With DFT-r2SCAN, we obtain for Y2AuAs (Cmcm, No. 63) an average interband dielectric loss factor ε″ over the 800–2500 nm band of 13.

With DFT-r2SCAN, we obtain for Y2Ga2Al3 (C2/m, No. 12) an average interband dielectric loss factor ε″ over the 800–2500 nm band of 38.